DFT results

amorphous In-Ga-Zn-O (In:Ga:Zn = 1:1:4), Zn atom (neighbours O at 1.90, 1.95, 2.02 and 2.41 Å; nearest metal Zn at 2.74 Å; 3.15 Å from the defect) at an O vacancy with one H 2.2 Å away (charge 0; as H on metal; the missing O was bonded to 4 Zn; the metals nearest to the vacant site are Zn at 1.5 Å, Zn at 2.3 Å, Zn at 2.9 Å, Zn at 3.1 Å and Zn at 3.2 Å) / LAK on r²SCAN geometries (remark: not checked against measurements; a learned potential made the glass; it may ionize in a larger cell; the isotropic part lacks core polarization; this form is never the stable one in HSE06) / isotropic ⁶⁷Zn hyperfine coupling constant: 25.2 MHz / principal ⁶⁷Zn hyperfine coupling constant of smallest magnitude: 20.7 MHz / ⁶⁷Zn hyperfine principal value (intermediate in magnitude): 25.4 MHz / principal ⁶⁷Zn HFCC (largest in magnitude): 29.4 MHz
amorphous In-Ga-Zn-O (In:Ga:Zn = 1:4:1), Zn atom (neighbours O at 1.90, 1.95, 1.97 and 2.16 Å; nearest metal Ga at 2.71 Å; 4.21 Å from the defect) at an O vacancy holding one H (charge 0; as H on metal; the missing O was bonded to 3 Ga and 1 Zn; nearest metals Ga at 1.7 Å, Ga at 1.9 Å, Ga at 2.5 Å, Zn at 2.7 Å and Ga at 3.6 Å) / LAK on r²SCAN geometries (remark: not checked against measurements; a learned potential made the glass; it may ionize in a larger cell; the isotropic part lacks core polarization; this form is never the stable one in HSE06) / isotropic ⁶⁷Zn hyperfine coupling constant: 6.7 MHz / principal ⁶⁷Zn hyperfine coupling constant of smallest magnitude: 2.8 MHz / ⁶⁷Zn hyperfine principal value (intermediate in magnitude): 4.7 MHz / principal ⁶⁷Zn HFCC (largest in magnitude): 12.7 MHz
a-GaZnO (Ga:Zn = 1:5), Zn atom (neighbours O at 2.00, 2.00, 2.03 and 2.08 Å; nearest metal Zn at 2.91 Å; 3.36 Å from the defect) at an O vacancy holding one H (charge 0; as H on metal; the missing O was bonded to 2 Ga and 1 Zn; nearest metals Ga at 1.7 Å, Zn at 2.0 Å, Ga at 2.9 Å, Zn at 3.0 Å and Zn at 3.3 Å) / LAK on r²SCAN geometries (remark: not checked against measurements; a learned potential made the glass; it may ionize in a larger cell; the isotropic part lacks core polarization; this form is never the stable one in HSE06) / isotropic ⁶⁷Zn hyperfine coupling constant: 34.3 MHz / principal ⁶⁷Zn hyperfine coupling constant of smallest magnitude: 30.1 MHz / ⁶⁷Zn hyperfine principal value (intermediate in magnitude): 33.9 MHz / principal ⁶⁷Zn HFCC (largest in magnitude): 39.0 MHz
a-GaZnO (Ga:Zn = 1:2), Zn atom (neighbours O at 1.93, 2.06, 2.09 and 2.14 Å; nearest metal Zn at 2.76 Å; 2.09 Å from the defect) at an O vacancy holding one H (charge 0; as H on metal; the missing O was bonded to 2 Ga and 1 Zn; nearest metals Ga at 1.7 Å, Ga at 2.0 Å, Zn at 2.1 Å, Zn at 2.5 Å and Zn at 3.4 Å) / DFT-r2SCAN (remark: not checked against measurements; a learned potential made the glass; the isotropic part lacks core polarization; this form is never the stable one in HSE06) / isotropic ⁶⁷Zn hyperfine coupling constant: 104 MHz / principal ⁶⁷Zn hyperfine coupling constant of smallest magnitude: 95.0 MHz / ⁶⁷Zn hyperfine principal value (intermediate in magnitude): 99.0 MHz / principal ⁶⁷Zn HFCC (largest in magnitude): 118 MHz
amorphous Ga-Zn oxide (Ga:Zn = 5:1), Zn atom (neighbours O at 1.89, 1.93 and 1.98 Å; H at 1.74 Å; nearest metal Ga at 2.93 Å; 1.74 Å from the defect) at an O vacancy holding one H (charge 0; as H on metal; the missing O was bonded to 2 Ga and 1 Zn; nearest metals Ga at 1.8 Å, Zn at 2.0 Å, Ga at 2.2 Å, Ga at 2.6 Å and Ga at 2.8 Å) / HSE06 on r²SCAN geometries (remark: not checked against measurements; a learned potential made the glass; it may ionize in a larger cell; the isotropic part lacks core polarization; this form is never the stable one in HSE06) / isotropic ⁶⁷Zn hyperfine coupling constant: 47.3 MHz / principal ⁶⁷Zn hyperfine coupling constant of smallest magnitude: 43.7 MHz / ⁶⁷Zn hyperfine principal value (intermediate in magnitude): 44.0 MHz / principal ⁶⁷Zn HFCC (largest in magnitude): 54.1 MHz